First-principles data

DFT-PBEsol gives ScCu2Sn3 (P6/mmm, No. 191) (fixed ScCu2Al3 cell) a DOS near EF (about ±0.2 eV) of 0.456 states/eV per atom.

HISS predicts that beta-tungsten monoboride (+2.4% axial strain along [010] at fixed cross-section) has a DOS near EF (about ±0.2 eV) of 0.324 states/eV per atom, an average Fermi velocity of 7.885 10⁵ m/s, an energy relative to the unstrained structure of 10.92 meV atom⁻¹ and an axial stress under uniaxial loading (tensile positive) of 13.55 GPa.

MS2 predicts that Sc2SiAl (Pmma, No. 51) has a DOS near EF (about ±0.2 eV) of 0.718 states/eV per atom.

LDA (VWN) gives BaMgAlSn2 (I-4m2, No. 119) ([001]–[100] shear strain: +2.25%) a DOS near EF (about ±0.2 eV) of 0.409 states/eV per atom.

DFT-r2SCAN gives PtPdAl2 (Fm-3m, No. 225) a DOS near EF (about ±0.2 eV) of 0.306 states/eV per atom and an average Fermi velocity of 10.45 10⁵ m/s.

vdW-DF3-opt1 gives ordered Sn0.5Ge3.5C (I-4m2, No. 119) a DOS near EF (about ±0.2 eV) of 0.177 states/eV per atom.

BEEF-vdW gives Mg2La2Pd (I4/mmm, No. 139) (remark: doubtful) a DOS near EF (about ±0.2 eV) of 0.921 states/eV per atom.

DFT-HSE06 predicts that Ca2IrPtN2 (Pmmm, No. 47) has a DOS near EF (about ±0.2 eV) of 0.238 states/eV per atom.

OFR2 gives NbNiSn (F-43m, No. 216) (at a pressure of 1.5 GPa) a DOS near EF (about ±0.2 eV) of 1.221 states/eV per atom and an average Fermi velocity of 2.286 10⁵ m/s.

WC predicts that ordered Tl2Sb0.5As0.5Bi (I-4, No. 82) has a DOS near EF (about ±0.2 eV) of 0.178 states/eV per atom.

DFT (LDA) predicts that ordered In0.4Al0.6As (R-3m, No. 166) has a DOS near EF (about ±0.2 eV) of 0.490 states/eV per atom.

MS-B86bl gives InZr3 (I4/mmm, No. 139) a DOS near EF (about ±0.2 eV) of 0.915 states/eV per atom and an average Fermi velocity of 3.133 10⁵ m/s.